According to r2SCAN+rVV10, RbLi₂Sb (space group Pmmn, orthorhombic) has a rigidity modulus of 12 GPa and a Young's modulus of 30 GPa.
According to r2SCAN+rVV10, LaTh₃N₄ (space group Cmmm, orthorhombic) has a rigidity modulus of 88 GPa and a Young's modulus of 226 GPa.